{"compound": "HfO2(-111) (monoclinic, hydroxylated, 2.3 terminal OH nm⁻² + 2.3 bridging OH nm⁻²)", "system": "Cl atom (bonded to Sn; one of 2 alike) of intact adsorbed SnCl4, θ = 0.76 nm⁻²", "method": "r2SCAN+rVV10", "remark": "a bond of the surface opens", "bond length Cl-Sn [Å]": 2.40, "height above the adsorbate-free surface's top heavy atom [Å]": 1.1}